Simulation summary

| Formula | Symmetry | Functional | Result |
|---|---|---|---|
| Co5FeMnPt | Pmmm, no. 47 | SevenNet-0 (machine-learned potential) | volume 11.6 Å³/atom |
| GeN2Zr | P-6m2, no. 187 | r²SCAN | mean Fermi velocity 2.679 10⁵ m/s |